Simulation summary

HSE06 hybrid DFT predicts that Lu2Mn3Fe (R-3m) has a computed electronic band gap of 0.00 eV.

MS2 gives WMoIrPt (Pmmm) an electronic DOS in a window of about ±0.2 eV centered on the Fermi energy of 0.570 states/eV per atom and a ⟨v_F⟩ of 5.020 10⁵ m/s.

HISS predicts that Sn4GeTe5 (I4) has a computed electronic band gap of 0.83 eV.

rev-vdW-DF2 predicts that CsLiSe (P4/nmm) has an average volume per atom of 28.6 A^3/atom.

PET-OMAD-S (machine-learned potential) gives wurtzite BeO (-2.25% uniaxial deformation along [0001]) an E_strain of 4.926 meV/atom and an applied uniaxial stress (σ > 0 for tension) of -10.02 GPa.

SevenNet-0 (machine-learned potential) gives BeCdZn2Se4 (R3m) a ΔH_f of -0.66 eV per atom.

DFT (PBEsol) predicts that ThCr2Si2-type BaRh2As2 has a lowest ω_opt(Γ) (< 0 if imaginary) of 84.09 cm^-1.

PET-OMAD-S (machine-learned potential) gives Hf2InAlC (P4/mmm) a ΔH_f of -0.36 eV per atom.

HSE06 hybrid DFT predicts that TiTaW4 (Cmmm) has an average volume per atom of 16.1 A^3/atom.

r2SCAN0 predicts that CsBe2Cl5 (C2) has an average volume per atom of 25.5 A^3/atom.

PET-OMat-S (machine-learned potential) gives Pt3CuAl2 (P3m1) a bulk modulus K of 156 GPa.

DFT (PBEsol) gives Ti2MoRu (P4/mmm) an average volume per atom of 14.7 A^3/atom.